1. TmMgIn [P-62m]: r2SCAN highest phonon energy 37 meV
2. LaNiCu₄ [P-6m2]: r2SCAN highest phonon energy 33 meV
3. TiIrPtZn [I-4m2]: PBEsol + spin-orbit coupling highest phonon energy 38 meV
4. Ca₂ZrIr₃ [P6₃/mmc]: PBEsol + spin-orbit coupling highest phonon energy 32 meV
5. LaZn2Al2 [I4/mmm]: r2SCAN highest phonon energy 35 meV
6. Ni2GeSi [P21/m]: r2SCAN highest phonon energy 50 meV
7. ZrNb₂C₂ [Immm]: r2SCAN highest phonon energy 82 meV
8. ZrVP [Pnma]: r2SCAN highest phonon energy 50 meV